1. anatase-type zirconia: diffusion Monte Carlo on cohesion (with LDA's fixed nodes) DMC cohesive energy 7.58 eV atom⁻¹; vs experimental value: ZrO2 (monoclinic, P21/c): cohesive energy 7.562 eV per atom (0 K)
2. ordered In0.5Al0.5SiSe2S [I4/mcm, No. 140]: diffusion Monte Carlo on cohesion (with LDA's fixed nodes) DMC cohesive energy 3.88 eV atom⁻¹